{"compound": "AgAuCa6(1 0 0) surface", "space_group": "I4/mmm, #139", "system": "t_film = 7.8 Å", "method": "optB88-vdW", "work function [eV]": 2.93}
{"compound": "PbMgSSe(11-20) surface", "space_group": "P-6m2, #187", "system": "t_film = 6.0 Å", "method": "HSE06", "computed band gap [eV]": 1.18}
{"compound": "Ir2MnHf3(1 1 0) surface", "space_group": "P4/mmm, #123", "system": "t_film = 9.2 Å", "method": "r²SCAN+rVV10", "work function [eV]": 4.16}
{"compound": "TlSbO4", "space_group": "Cmmm, #65", "method": "WC", "remark": "doubtful: it includes the strain energy of another functional's geometry", "formation energy [eV/atom]": -1.11}
{"compound": "ordered Mg0.5Cd0.5S(1 0 0) surface", "space_group": "Pna21, #33", "system": "t_film = 7.1 Å", "method": "HSE06", "computed smallest direct gap [eV]": 3.446}
{"compound": "ordered BeSe0.5Te0.5", "space_group": "I-42d, #122", "method": "LDA", "computed widest gap near the Fermi level [eV]": 2.087, "computed gap between filled and empty levels [eV]": 2.087}
{"compound": "Cu3PSe4", "space_group": "I-42m, #121", "system": "tin incorporated on the phosphorus sublattice (SnP), 1 out of 5", "method": "r2SCAN", "computed gap between filled and empty levels [eV]": 0.000}
{"compound": "ZnAgMn", "space_group": "P4/nmm, #129", "system": "neutral carbon at an interstitial site (C_i), pure-element reservoirs, 24-atom supercell", "method": "r2SCAN", "remark": "doubtful: the cells may be in different spin or electronic states, so their differences needn't come from the stated change", "formation energy [eV]": -2.25}
{"compound": "Cu2AgCo3", "space_group": "Cm, #8", "system": "ruthenium incorporated on the cobalt sublattice (RuCo) (next to 4 Ag, 5 Co and 3 Cu), 1 out of 18", "method": "r2SCAN", "density of states within about 0.4 eV of the Fermi level [states/eV per atom]": 0.664, "spin polarisation near the Fermi level [%]": -57.84, "net spin moment of the cell [μB]": 33.09, "largest spin moment on one atom [μB]": 2.024}
{"compound": "AlCuW(0001) surface", "space_group": "P3112, #151", "system": "t_film = 4.2 Å", "method": "EAM (force field)", "surface energy [J/m2]": 1.63}
{"compound": "Ca2PbI6", "space_group": "P-31m", "system": "neutral Ca vacancy, 27-atom cell", "method": "HSE03", "remark": "doubtful", "net spin moment of the cell [μB]": 0.000}
{"compound": "AlPtPd2", "space_group": "P4/mmm, #123", "method": "WC", "volume [Å³/atom]": 14.5}
{"compound": "Ni3PdSe6", "space_group": "R3, #146", "system": "neutral selenium vacancy (VSe) (site 2 of 2), 30 atoms per supercell", "method": "HSE06", "density of states within about 0.4 eV of the Fermi level [states/eV per atom]": 0.414}
{"compound": "OsRuSrO6(11-20) surface", "space_group": "P312, #149", "system": "t_film = 10.5 Å", "method": "r2SCAN", "remark": "doubtful: it includes the strain energy of another functional's geometry", "surface energy [J/m2]": 0.83}
{"compound": "AlMg5Ca6(0 0 1) surface", "space_group": "Immm, #71", "system": "t_film = 8.2 Å", "method": "PBEsol+D3(BJ)", "density of states within about 0.2 eV of the Fermi level [states/eV per atom]": 0.901}
{"compound": "ScY2Mg", "space_group": "P4mm, #99", "method": "HISS", "computed band gap [eV]": 0.00}
{"compound": "Cu2FeSnS4", "space_group": "I-42m", "system": "Cd substituting for Cu, 1 in 8", "method": "r2SCAN", "remark": "not the ground state", "lattice constant a [Å]": 5.487, "lattice constant c [Å]": 10.75, "mean distance from the doped site to its 4 nearest neighbours [Å]": 2.514, "change in volume per atom [%]": 2.722}
{"compound": "FeTlBr3(0 1 0) surface", "space_group": "Pnma, #62", "system": "t_film = 3.8 Å", "method": "HSE06", "largest spin moment on one atom [μB]": 3.565}
{"compound": "InTi3", "space_group": "Pm-3m, #221", "system": "germanium incorporated on the indium sublattice (GeIn), 1 out of 8", "method": "HSE06", "density of states within about 0.4 eV of the Fermi level [states/eV per atom]": 0.867}
{"compound": "AlCuNiZr", "space_group": "P-6m2, #187", "method": "r2SCAN", "formation energy [eV/atom]": -0.52}
{"compound": "Sc2Se3", "space_group": "P21/m", "method": "mBEEF", "remark": "doubtful: it includes the strain energy of another functional's geometry", "formation energy [eV/atom]": -1.83}
{"compound": "Co2PtNiAl4", "space_group": "R-3m", "system": "neutral Co vacancy, 32-atom cell, from the pure elements", "method": "r²SCAN+rVV10", "remark": "doubtful: it includes the strain energy of another functional's geometry", "formation energy [eV]": 0.56}
{"compound": "Ga2Ba3Si2", "space_group": "Immm, #71", "system": "neutral gallium vacancy (VGa), pure-element reservoirs, 35-atom supercell", "method": "PBEsol", "formation energy [eV]": 1.85}
{"compound": "Sn2VSe6", "space_group": "C2/m, #12", "system": "2D sheet, 1-layer slab", "method": "PBEsol+DMFT", "largest lasting moment of a d shell in the paramagnet [μB]": 1.274, "largest instantaneous moment of a d shell [μB]": 2.034, "mass enhancement of the quasiparticles": 2.114}
{"compound": "W2B", "space_group": "I4/mcm", "system": "Bi substituting for W, 1 in 16", "method": "r2SCAN", "lattice constant a [Å]": 5.625, "lattice constant c [Å]": 4.768, "mean distance from the doped site to its 15 nearest neighbours [Å]": 2.860, "change in volume per atom [%]": 2.526}
{"compound": "PbCo2F6", "space_group": "P-31m", "system": "neutral Pb interstitial, 27-atom cell", "method": "B1WC", "net spin moment of the cell [μB]": 18, "largest spin moment on one atom [μB]": 2.735}
{"compound": "tetragonal HfSrO3", "space_group": "I4/mcm, #140", "system": "iridium incorporated on the strontium sublattice (IrSr), 1 out of 6", "method": "PBEsol", "remark": "doubtful: the cell, or its vacuum, may be too small for this result", "mean distance from the doped site to its 8 nearest neighbours [Å]": 2.599}
{"compound": "NiPt2Cs2Se4(1 1 0) surface", "space_group": "Fmmm, #69", "system": "t_film = 5.7 Å", "method": "HSE06", "ionization energy [eV]": 3.98}
{"compound": "CrRbI3", "space_group": "P-1, #2", "method": "ωB97X", "remark": "doubtful: the result may have an error that comes from the set-up or the analysis", "computed widest gap near the Fermi level [eV]": 6.195}
{"compound": "Ca4SnP", "space_group": "P4/mmm", "system": "(101) surface, 12.3 Å film", "method": "LDA", "work function [eV]": 2.03}
{"compound": "Al2CoRu2(0 0 1) surface", "space_group": "I4/mmm, #139", "system": "t_film = 7.0 Å", "method": "PBEsol", "mean distance to the nearest neighbour [Å]": 2.496, "distance between the film's outermost nuclei [Å]": 5.274, "shortest distance between two atoms [Å]": 2.472}
{"compound": "Ti2FeCoSb2", "space_group": "I-42d", "system": "(110) surface, 8.3 Å film", "method": "r2SCAN", "remark": "doubtful: it includes the strain energy of another functional's geometry", "surface energy [J/m2]": 1.71}